r2SCAN + T-matrix and Boltzmann transport run on rutile GeO2, O-site N (N_{O}), charge -1, defect conc. 1E20 cm-3, w/o free-carrier scattering (remark: this method missed its lab check on dopants that give free carriers; the defect's scattering is probably a little low) finished: average inverse relaxation time for phonon-defect scattering at 1.5 THz = 0.027 ns⁻¹, average inverse relaxation time for phonon-defect scattering at 2 THz = 0.086 ns⁻¹, average inverse relaxation time for phonon-defect scattering at 3 THz = 0.61 ns⁻¹, average inverse relaxation time for phonon-defect scattering at 4 THz = 3.6 ns⁻¹, average inverse relaxation time for phonon-defect scattering at 6 THz = 24 ns⁻¹, average inverse relaxation time for phonon-defect scattering at 8 THz = 23 ns⁻¹
r2SCAN+rVV10 run on hydroxylated monoclinic ZrO2 (-111) surface with a bridging OH density of 4.5 nm⁻², HfCl4 adsorbed on a full inhibitor layer of trimethoxy(propyl)silane (bound by Si(nPr)(OMe)3 + H* → SiC5H13O2* + CH4O; 2.3 per nm²), cell footprint 1.33 nm² finished: closest Hf···H contact, Hf of the molecule to H of an inhibitor = 3.15 angstrom, height of the precursor's Hf relative to the undisturbed layer's topmost non-H atom = 2.0 angstrom, net Bader charge of the adsorbed molecule = 0.00 e
PBEsol with a finer k-mesh on r2SCAN+rVV10 geometries run on a shorted capacitor of polar (Pca21) Hf0.5Zr0.5O2 (001) between W(110) electrodes, 8 cation planes thick, ordered alloy, bcc W strained to fit the film, abrupt single-domain model, polarization counted from cubic fluorite, with La in place of all the outermost cations and 1/2 O removed for each outermost cation at its top interface (remark: not checked against measurements) finished: energy difference between polarization states (up minus down) = -0.30 J/m²
PBEsol + Boltzmann transport with a constant mean free path run on LaPd2Ga (Pnma), r2SCAN structure, axes c < b < a (remark: not checked against measurements) finished: [ρ(B) − ρ(0)]/ρ(0) (orbital, B ⊥ J, mean of three axes, Bλ = 100 T nm) = 2.9 %, [ρ(B) − ρ(0)]/ρ(0) (orbital, B ⊥ J, mean of three axes, Bλ = 1000 T nm) = 74 %, three-axis-averaged longitudinal orbital magnetoresistance at Bλ = 100 T·nm = 1.3 %, three-axis-averaged longitudinal orbital magnetoresistance at Bλ = 1000 T·nm = 25 %
HSE06 at r2SCAN's lattice run on monoclinic HfO2 (#14), interstitial O complexed with H at an interstitial site (O_{i}–H_{i}), charge -1, C1 symmetry, local vibrational mode: the highest of 3, mainly a stretch of O-H finished: ω_harm = 3725 1/cm
RPBE on r2SCAN+rVV10 geometries run on one Hf adatom on free-standing monolayer 1H-MoS2 with one Mo replaced by Nb (remark: the same calculation in r2SCAN+rVV10 missed its lab check; a lower state that displaces an atom of the sheet isn't counted) finished: binding energy at the most stable site, relative to the free atom (positive = bound) = 3.58 eV, energy at the most stable site relative to an adatom on the pristine sheet = -1.64 eV
HISS + one-dimensional multiphonon theory with HSE06 coupling run on β-Si3N4 (#176), H at an interstitial site (H_{i}), total magnetic moment 1 μB for q = 0 and 0 μB for q = -1, metastable configuration at q = 0 (remark: one charge is never the lowest (negative U); from an extrapolated curve; near or past the s-wave limit, so it only shows fast capture; such values missed their lab check badly, and real capture can be far faster) finished: direct nonradiative multiphonon hole capture cross section at T = 300 K, initial charge state -1 = 7e-14 cm²
optB88-vdW//r2SCAN+rVV10 run on amorphous Al2O3 with 7.2×10¹⁴ OH/cm², reaction O-H* + MoCl5 → O-MoCl4* + HCl at a full inhibitor layer of ethanol (bound by EtOH + OH* → C2H5O* + H2O; 5.4 per nm²), cell footprint 1.11 nm² (remark: not checked against measurements; from a constrained structure, not a true saddle; one patch of a glass that a learned potential made; the slab has a lower form) finished: TS energy relative to separated reactants = 0.88 eV, activation energy E_a referenced to the adsorbed state = 2.02 eV, transition-state destabilization by the inhibitor (positive if raised), inhibited minus uninhibited surface at their respective best sites = 2.11 eV